Computed values

formula & system & functional & remark & result \\
\hline
Si$_{27}$C$_{18}$O$_{45}$H$_{54}$ model of porous organosilicate glass (SiCOH) with two methyls for every three silicon atoms & one CO2 molecule, at one cell's bottleneck, centred 2.68 Å from the nearest atom of the undisturbed glass, closest contact C to H 2.72 Å & transition-state theory on r2SCAN+rVV10 & not checked against measurements; the glass is a bond-switching model; a lower path may be missing; uncertain by an order of magnitude or more; a real film may be far more permeable & log₁₀[P/(mol m⁻¹ s⁻¹ Pa⁻¹)] (that cell, dilute gas, 200 °C) -11.9; log₁₀[P/(mol m⁻¹ s⁻¹ Pa⁻¹)] (that cell, dilute gas, 400 °C) -12.4 \\
amorphous phase of SiO$_2$ & one HF molecule & transition-state theory on rev-vdW-DF2 on r2SCAN+rVV10 geometries & not checked against measurements; a learned potential made the glass; uncertain by an order of magnitude or more; a real film may be far more permeable; in some cells a lower path may be missing, or one of the path's saddles is unconfirmed, so the barrier may be too low & median log10 gas permeability over 5 cells (mol·m⁻¹·s⁻¹·Pa⁻¹, dilute limit, 200 °C) -16.7; median log10 gas permeability over 5 cells (mol·m⁻¹·s⁻¹·Pa⁻¹, dilute limit, 400 °C) -16.1; median log10 gas permeability over 5 cells (mol·m⁻¹·s⁻¹·Pa⁻¹, dilute limit, 900 °C) -15.5 \\
amorphous HfO2 & one H2 molecule, at one cell's bottleneck, centred 1.46 Å from the nearest atom of the undisturbed glass, closest contact H to O 1.70 Å & transition-state theory on r2SCAN+rVV10 & not checked against measurements; a learned potential made the glass; bonds of the glass change; for the intact gas, which may also react with the glass; the gas reacts beyond the saddle; a lower path may be missing; uncertain by an order of magnitude or more; a real film may be far more permeable & log₁₀[P/(mol m⁻¹ s⁻¹ Pa⁻¹)] (that cell, dilute gas, 25 °C) -58.8; log₁₀[P/(mol m⁻¹ s⁻¹ Pa⁻¹)] (that cell, dilute gas, 200 °C) -42.0; log₁₀[P/(mol m⁻¹ s⁻¹ Pa⁻¹)] (that cell, dilute gas, 400 °C) -33.5 \\
non-crystalline SiCN hydrogenated to 21 at.% H (cell formula Si$_{46}$N$_{32}$C$_{26}$H$_{28}$) & one H2O molecule & transition-state theory on rev-vdW-DF2 on r2SCAN+rVV10 geometries & not checked against measurements; the glass is a bond-switching model; may hold only below about 10^1 Pa; for the intact gas, which may also react with the glass; may be too low, as a cell with no path isn't counted; uncertain by an order of magnitude or more; a real film may be far more permeable; in some cells a lower path may be missing & median log10 gas permeability over 4 cells (mol·m⁻¹·s⁻¹·Pa⁻¹, dilute limit, 25 °C) -36.1 \\